crystal, space group, case, theory, remark, result
m-hafnium oxide, -, "Si_Hf-Si_Hf complex, total magnetization (μB): 0 for q = -2, 1 for q = -3, metastable minimum for q = -2", HSE06 hybrid DFT, a lower electronic state was found; one charge is never the lowest (negative U); the pair isn't bound at some charges; such values missed their lab check, "Franck–Condon shift dFC in charge state -2, from the geometry of charge state -3 2.11 eV"
bare Al(111), -, "ordered monolayer of the phosphonic acid C11H23O3P (R-PO(OH)2 → RPO3H* + ½ H2, R = undec-10-enyl), 3.63 molecules per nm², 1 per cell", optB88-vdW on rev-vdW-DF2 geometries, not checked against measurements; noisy by about 0.05 eV, work function of the bare surface 4.23 eV
V_O near the HfO2/InP(001) interface (In-terminated InP), -, "1.2 Å into the amorphous HfO2 from interface 1, the upper cation-terminated (001) face of InP against HfO2, at a site bonded to 2 Hf + 1 In", HSE06 hybrid DFT, one site in one model; a metastable level; this method missed its lab check, (+1/0) charge transition level above the VBM of InP 1.00 eV; (+1/0) charge transition level below the CBM of InP 0.32 eV; Fermi level above the amorphous HfO2 VBM at which charge states +1 and 0 have equal formation energy 2.74 eV; E_CBM(a-HfO2) − ε(+1/0) 2.81 eV
bixbyite In2O3, Ia-3, "C on O's site next to Ga on In's site, charge +4, C1 symmetry", HSE06 at r2SCAN's lattice, "the defect has a further local mode, which wasn't calculated", "interatomic distance d_C–O from the defect C, averaged over 2 adjacent O atoms 1.263 Å"
zinc blende GaN with Be on 25% of the cation sites and Si on 25% of the cation sites, -, "stress-free, one quasi-random Ga24Be12Si12N48 cell", r2SCAN meta-GGA, not checked against measurements, a lattice parameter 4.290 Å
a single Al adatom at an A step (with a square microfacet) of Re(0001), -, -, transition-state theory on RPBE with r2SCAN+rVV10's prefactor, "the same calculation in r2SCAN+rVV10 missed its lab check on barriers; only a scale, as the barrier is under 3 kT", Γ_hop per path on the terrace at 250 °C 2.2e+11 s⁻¹; Γ_hop per path on the terrace at 400 °C 4e+11 s⁻¹
θ-alumina, C2/m, "Ga_Al-Si_Al complex, charge 0, spin 1/2, on the Al site with 4 O at a mean 1.77 Å and the Al site with 4 O at a mean 1.77 Å, about C1 symmetry, nucleus: O with 1 Si at 1.66 Å, 1 Al at 1.80 Å and 1 Ga at 1.95 Å, 1.66 Å from the atom with the most spin", HSE06 hybrid DFT, this charge is never the stable one, l = 1 component of the spin population in the atom's PAW sphere 0.094 electrons
insertion HfF4(g) + SiHCl(g) → Hf(SiHClF)F3(g), -, -, transition-state theory with Eckart tunneling on ωB97M-V//ωB97X-D3(BJ), "this method missed its lab check on rates; in ωB97M-V at 300 °C it's limited by collisions, so only an upper bound; overstated, as the saddle lies below the reactants; may be far slower at low pressure", log10 of the high-pressure-limit rate constant (cm³ molecule⁻¹ s⁻¹) at 100 °C -9.5; log10 of the high-pressure-limit rate constant (cm³ molecule⁻¹ s⁻¹) at 200 °C -9.5; log10 of the high-pressure-limit rate constant (cm³ molecule⁻¹ s⁻¹) at 300 °C -9.4; log10 of the high-pressure-limit rate constant (cm³ molecule⁻¹ s⁻¹) at 400 °C -9.5
rearranged m-ZrO2(001) slab with HF adsorbed on the bare surface at an areal density of 2.8 nm⁻², -, surface unit cell of 1.07 nm², HSE06//r2SCAN+rVV10, "a rebuilt layer, which a real surface needn't reach", ΔE_vac vs. the unmodified surface (referenced to the potential deep in the slab) -0.39 eV
amorphous SiO2 with an areal OH density of 4.1 groups/nm², -, "reaction O-H* + O-SnBr3* → (O)2SnBr2* + HBr (later ligand exchange; following O-H* + SnBr4 → O-SnBr3* + HBr; the grafted Sn is bonded to one O of the surface), surface cell area 1.45 nm²", ωB97M-V//r2SCAN+rVV10 with a CCSD(T) cluster correction, r2SCAN+rVV10 missed its lab check on barriers; one patch of a glass that a learned potential made, "activation energy 1.34 eV; energy barrier of the reverse surface reaction, from adsorbed products 0.51 eV; max(Ej − Ei) over all states i and later states j of the reaction path, including the desorbed state 1.34 eV"
pseudomorphic Al0.25Ga0.75N/GaN(0001), -, Ga atom (bonded to 4 N at 1.91 to 1.96 Å; 3.7 Å from the defect's centre; 3.6 Å into the Al0.25Ga0.75N from the interface at the N face (000-1) of GaN) at interstitial H (charge -1; 0.3 Å into the Al0.25Ga0.75N from the interface at the N face (000-1) of GaN) in a stack, HSE06 hybrid DFT, one small model of the interface; the alloy is an ordered stand-in, IAO-derived net atomic charge q(Ga) in the ground state 0.85 e
amorphous InGaZnO_x (In/Ga/Zn molar ratio 2/1/2), -, "O atom (bonded to 2 In and 1 Ga; 3.19 Å from the defect) at an O vacancy holding one H (charge +1; as H on metal; the missing O was bonded to 1 In, 1 Ga and 1 Zn; nearest metals Ga at 1.9 Å, Zn at 2.2 Å, Zn at 2.7 Å, In at 3.0 Å and Ga at 3.7 Å)", HSE06 on r2SCAN geometries, such values missed their lab check; a learned potential made the glass, electric quadrupole coupling constant C_Q of the O-17 nucleus 6.00 MHz
the reaction CH2CCH2O* → CH2CCH2* + O* on Co(0001), -, -, harmonic transition-state theory on r2SCAN+rVV10//rev-vdW-DF2, the same calculation in rev-vdW-DF2 missed its lab check on barriers; the program warned about an electronic state, "log10 of the reverse rate constant in s⁻¹ at 300 °C, per site at unit coverages 5.4"
fourth intermediate in the aqueous cleavage of the Si-N bond of SiF2-NH in the ring SiF2NH(SiH2NH)3 (a cluster model of silicon nitride) by HF, -, "3 further explicit waters, etchant at 1 mol/L, associative path; at this point: adduct", B3LYP-D4/C-PCM, -, "length of the Si–N bond to the leaving group 1.766 Å; new-bond length d(Si–O) 1.916 Å; ∠(new bond, bond to LG) 92 deg"
amorphous In-Zn oxide (In:Zn = 2:1), -, "O atom (of a hydroxyl; neighbours Zn at 2.12 Å (which has 4 O), In at 2.17 Å (6 O), In at 2.30 Å (6 O); H at 0.979 Å; 0.98 Å from the defect) at interstitial H (charge -1; as a hydroxyl; nearest metals Zn at 2.5 Å, In at 2.5 Å, Zn at 2.5 Å, In at 2.9 Å and Zn at 3.1 Å)", r2SCAN meta-GGA, "such values missed their lab check; a learned potential made the glass; it may ionize in a larger cell; metals trap two of the electrons, and in HSE06 such forms are almost never as stable as charge +1", electric quadrupole coupling constant C_Q of the O-17 nucleus -5.29 MHz; EFG asymmetry parameter η 0.70
a-GaZnO (Ga:Zn = 1:2), -, "Ga atom (bonded to 4 O; 3.34 Å from the defect) at an O vacancy holding one H (charge +1; as H on metal; the missing O was bonded to 1 Ga and 3 Zn; nearest metals Zn at 1.8 Å, Zn at 1.9 Å, Zn at 2.8 Å, Ga at 3.0 Å and Zn at 3.2 Å)", r2SCAN meta-GGA, such values missed their lab check; a learned potential made the glass; includes a lasting rearrangement of the glass, nuclear quadrupole coupling constant C_Q of ⁷¹Ga 13.7 MHz; EFG asymmetry parameter η 0.62
As2Se3, C2/m, "Nb on As's site, on the 4i site with 6 Se neighbours at a mean 2.68 Å", DD-RSH-CAM, a charge may not be stable; this method missed its lab check, minimum stable charge q_min -2 e
"vacancy-compensated Ga-doped Pca2₁ ZrO2, Ga on 6.25% of cation sites and vacancies on 1.56% of O sites", -, "uniform switching with polar-spacer interchange, (001) film, ε_biax = -1%, one quasirandom Zr30Ga2O63 cell", HSE06 on r2SCAN+rVV10 geometries, not checked against measurements, energy barrier for polarization reversal 29.2 meV per formula unit
diamond cubic Si, Fd-3m, "Bi on Si's site next to C on Si's site, net spin 1 μB at charge 0 and 0 μB at charge -1", DD-r2SCAN, -, (0/-) level relative to the valence band maximum 0.99 eV; (0/-) level's depth below the conduction band minimum 0.16 eV
bare (001) surface of C54-TiSi2, -, "I atom (bonded to Ti of the surface; one of 4 alike) of reacted SiI4 (split into Si (on Si and Ti) and 4 × I (on Ti)), adsorbed at a surface density of 0.64 × 10¹⁴ per cm²", RPBE ΔSCF on r2SCAN+rVV10 geometries, "not checked against measurements; the thin slab distorts; the surface is metastable, as it has a lower form; other products may be lower", "I 3d5/2 BE shift (after adding the work function of the surface without adsorbates, reference: I attached to Si in SiI4 vapor) -3.93 eV"
single Co adatom on Cr-substituted Ru(0001) (Cr in 1/4 of the top layer), -, -, transition-state theory on r2SCAN+rVV10 with PBEsol's prefactor, not checked against measurements; the added element's arrangement is assumed, adatom hop rate per path along the easy diffusion direction at 25 °C 34000 s⁻¹; adatom hop rate per path along the easy diffusion direction at 100 °C 1.3e+06 s⁻¹; adatom hop rate per path along the easy diffusion direction at 250 °C 8.6e+07 s⁻¹; adatom hop rate per path along the easy diffusion direction at 400 °C 8.7e+08 s⁻¹
a-InGaO (In:Ga = 1:5), -, "O atom (bonded to 3 Ga; 2.97 Å from the defect) at an O vacancy (charge 0; the missing O was bonded to 3 Ga; nearest metals Ga at 1.5 Å, Ga at 1.6 Å, Ga at 2.1 Å, Ga at 3.3 Å and Ga at 3.4 Å)", r2SCAN meta-GGA, not checked against measurements; a learned potential made the glass; with the core hole its sign may differ, "O 1s binding energy shift in the initial-state approximation, relative to the O mean in the pristine film 0.10 eV; initial-state contribution to the O 1s binding energy shift, referenced to the same atom with no defect present -0.22 eV"
"O-back-bonded Si dangling bond (two Si neighbours plus one O) near SiO2 on Si(001), model 3", -, "0.7 Å into the Si from interface 2, total charge 0, reaction: Si• + HF → Si-F + H", HSE06 hybrid DFT, one path at one site in one model; not checked against measurements, reaction energy ΔEr with non-interacting reactants and non-interacting products 0.31 eV
O vacancy in amorphous In–Sb–O with a cation ratio In:Sb of 5:1, -, -, HISS, "a learned potential made the glass; not checked against measurements; some of its traps are shallow in r2SCAN, and may ionise in a larger cell; leaves out sites that trap nothing; at some sites another trap is over 1 eV lower", "σ of ε(+2/0) over sites 0.41 eV; transition energy E(+2/0), standard deviation over sites, after any downhill jump in each charge state 0.41 eV; std. dev. over sites of the (+2/0) charge-state transition level, both charges at a fixed site 0.28 eV"